Simulation summary

Q: What does PBEsol give for a phosphorus interstitial defect in 4H-SiC (4H, q = +3) (remark: from a small supercell, whose images affect the defect strongly; the force constants are rough)?
A: The on-site force constant of P along the softest direction is 20.4 eV/Å², the middle eigenvalue of the on-site force-constant matrix of P is 24.8 eV/Å² and the P self-force constant along the stiffest principal axis is 24.8 eV/Å².